Calculated properties

Task: estimate the GGA-PBEsol result for a (100) film of ScHf2Zn9 (about 8 Å thick (on the ordered crystal's own axes)).
Answer: lattice parameter a 5.133 Å, cell parameter along the b axis 8.687 Å, average nearest-neighbor distance 2.561 Å and thickness d from the bottommost to the topmost atom 6.836 Å

Task: estimate the HSE result for Y incorporated on the La sublattice (Y_La) in GeLaO5Sc [C2/c, No. 15] (1 out of 4).
Answer: lattice parameter a 6.856 Å, cell parameter along the b axis 9.222 Å, c 7.275 Å, average distance from the dopant site to its 7 nearest neighbors 2.433 Å and lattice volume change on a per-atom basis -1.600 %

Task: estimate the r²SCAN result for V5PtC2 (vanadium platinum carbide) [Immm, No. 71].
Answer: lattice parameter a 3.037 Å, cell parameter along the b axis 5.469 Å, c 11.01 Å, ρ_calc 8.608 g/cc, average nearest-neighbor distance 2.159 Å and average distance from V to its 2 nearest neighbors 2.090 Å

Task: estimate the r²SCAN result for Cd incorporated on the Zn sublattice (Cd_Zn) in zinc aluminum telluride [P-42m, No. 111] (1 out of 4).
Answer: lattice parameter a 5.962 Å, c 6.160 Å, average distance from the dopant site to its 4 nearest neighbors 2.814 Å and lattice volume change on a per-atom basis 1.559 %